Computed values

LDA gives cubic Hf₃CrN₄ (Pm3̄m, #221) a magnetization M of 0.37 μ_B/atom. PBEsol gives tetragonal Ag₂MnGeTe₄ (I4̄2m, #121) (remark: not the ground state) a magnetization M of 0.59 μ_B/atom. LDA predicts that Mn2FePt3 (Cmmm) (remark: doubtful) has a magnetization M of 1.46 μ_B/atom. PBE predicts that orthorhombic MnFe₂CoPt₈ (Pmm2, #25) (keeping the MnFe₂CoNi₈ lattice) has a magnetization M of 0.96 μ_B/atom.